DFT results

AgO in #14
functional: r2SCAN + spin-orbit coupling
remark: The undoped crystal's own electrons and holes change the coefficient by 10 μV/K or more up to 10¹⁹ per cm³ at 300 K, up to 10²⁰ at 600 K and up to 10²¹ at 900 K, and the second set's often at heavier doping and lower temperature too. Those values, of which some even have their sign reversed, hang on the gap, and on giving electrons and holes the same relaxation time. r2SCAN usually makes a gap too narrow. HSE06 gives these bands a gap of 0.84 eV
undoped Seebeck coefficient with scattering by density of states (300 K): -246 μV/K
undoped Seebeck coefficient with scattering by density of states (600 K): -145 μV/K
undoped Seebeck coefficient with scattering by density of states (900 K): -114 μV/K

FeCo₃Al₄ in #123
functional: r2SCAN
percent change of axes for 1 percent of volume (a): 0.28
percent change of axes for 1 percent of volume (c): 0.43

Ba₂HfTiN₄ in #99, at 600 K
functional: r2SCAN
cubic forces at classical thermal displacements percent of harmonic: 20
four phonon percent of heat carrying phonons scattering: 15
tunnelling percent of conductivity: 9

rhombohedral BiAlO3 in R3c
functional: r2SCAN
rms displacement along one axis at 0 K (Bi): 0.032 Å
rms displacement along one axis at 0 K (Al): 0.043 Å
rms displacement along one axis at 0 K (O): 0.055 Å